DFT results

PBEsol+DMFT run on NbS5Te3W3 (P3m1, no. 156), neutral Te vacancy (VTe) (site 3 of 3), 36-atom host supercell finished: largest lasting magnetic moment of any d shell in the paramagnetic regime = 0.153 Bohr magnetons, largest unscreened (instantaneous) d-shell local moment = 1.704 Bohr magnetons
PBEsol+DMFT run on CrIr5, (10-10) slab, approximately 12 Å in thickness, {11-20}-oriented with respect to the parent hexagonal axes finished: largest lasting magnetic moment of any d shell in the paramagnetic regime = 0.951 Bohr magnetons, largest unscreened (instantaneous) d-shell local moment = 2.265 Bohr magnetons, quasi-particle mass in units of the bare band mass = 1.232
PBEsol+DMFT run on Heusler Co2MnSi (Fm-3m, no. 225), Au on the Si site (AuSi), 25% Au doping finished: largest lasting magnetic moment of any d shell in the paramagnetic regime = 3.428 Bohr magnetons, largest unscreened (instantaneous) d-shell local moment = 3.604 Bohr magnetons
PBEsol+DMFT run on 4Hb-S2Ta (P63/mmc, no. 194), Nb on the Ta site (NbTa) (site 1 of 2), site fraction 1/12 finished: largest lasting magnetic moment of any d shell in the paramagnetic regime = 0.193 Bohr magnetons, largest unscreened (instantaneous) d-shell local moment = 1.685 Bohr magnetons